Computed values

aluminum- and gadolinium-doped Pca2_1 HfO2 with the two dopants on 3.12% and 3.12% of the cation sites respectively and 1.56% of the O sites vacant for charge compensation (stress-free, one quasi-random Hf30AlGdO63 cell) was studied in HSE06 hybrid DFT (remark: not checked against measurements; 4f levels left out), where its calculated electronic band gap (counting any defect levels) equals 5.47 eV.